Calculated properties

InGaZnO$_{4}$ (amorphous, low density, 4.75 g/cm³), In atom (neighbours O at 2.09, 2.16, 2.18, 2.22, 2.24 and 2.35 Å; nearest metal Zn at 3.05 Å; 4.38 Å from the defect) at an O vacancy (charge +1; the missing O was bonded to 3 In; nearest metals In at 2.0 Å, In at 2.3 Å, In at 2.4 Å, Ga at 3.3 Å and Ga at 3.7 Å); LAK on r²SCAN geometries (remark: a learned potential made the glass; this form is never the stable one in HSE06); integrated s spin density within the atom's PAW sphere 0.001 electrons; α minus β p-electron population in the atom's PAW sphere -0.001 electrons; d-orbital spin population in the atom's PAW sphere 0.000 electrons